First-principles data

1. TaAsS in Immm: r²SCAN density 9.070 g/cm³, mean distance to the nearest neighbour 2.537 Å, lattice constant a 3.560 Å, lattice constant b 5.024 Å, lattice constant c 11.79 Å, mean distance from the S site to its 4 nearest neighbours 2.647 Å
2. CrTi3P4 in P2/m: GGA-PBEsol (remark: not the ground state) density 4.527 g/cm³, mean distance to the nearest neighbour 2.420 Å, lattice constant a 5.784 Å, lattice constant b 3.393 Å, lattice constant c 5.971 Å, β of the conventional cell 90.08 °
3. Cu2Al2Se3Te in Pm: rev-vdW-DF2 density 4.751 g/cm³, mean distance to the nearest neighbour 2.423 Å, lattice constant a 6.807 Å, lattice constant b 3.840 Å, lattice constant c 7.333 Å, β of the conventional cell 95.83 °
4. Mn3Co4 in I4mm: r²SCAN density 7.645 g/cm³, mean distance to the nearest neighbour 2.457 Å, lattice constant a 2.871 Å, lattice constant c 21.11 Å, shortest distance from Co to another atom 2.416 Å
5. Pb2HgS3 in I4/mmm: r²SCAN density 7.726 g/cm³, mean distance to the nearest neighbour 2.632 Å, lattice constant a 4.229 Å, lattice constant c 17.09 Å, mean distance from the Hg site to its 6 nearest neighbours 2.846 Å
6. antimony triiodide (SbI3) in P-31m: r2SCAN+rVV10 density 5.048 g/cm³, mean distance to the nearest neighbour 3.031 Å, lattice constant a 7.404 Å, lattice constant c 6.964 Å, mean distance from the Sb site to its 6 nearest neighbours 3.031 Å [experiment: SbI3 (hexagonal, R-3): density = 4.917 g/cm³ (290 K)]
7. lead metaborate (PbB2O4) in Cccm: r²SCAN density 6.228 g/cm³, mean distance to the nearest neighbour 1.643 Å, lattice constant a 4.047 Å, lattice constant b 8.759 Å, lattice constant c 8.811 Å, mean distance from the Pb site to its 8 nearest neighbours 2.656 Å [experiment: PbB2O4 (phase not stated): density = 5.598 g/cm³]
8. LaPt in P63/mmc: GGA-PBEsol density 10.79 g/cm³, mean distance to the nearest neighbour 2.914 Å, lattice constant a 4.580 Å, lattice constant c 5.660 Å, mean distance from the La site to its 6 nearest neighbours 2.999 Å